| Crystal | System | Method | Remark | E_seg,min (from a substitutional site in bulk Al₃Sc, negative if bound) [eV] |
|---|---|---|---|---|
| Cl on the Sc site at the coincidence interface between Al₃Sc(111) and Ta-terminated TaN(0001) in the WC structure | interfacial solute density of one atom per 0.87 nm², 1:4 surface cells in coincidence at 0°, TaN side strained by -1.6% and -1.6% | RPBE | not checked against measurements; an idealized interface, with no sites tried inside the TaN | -0.72 |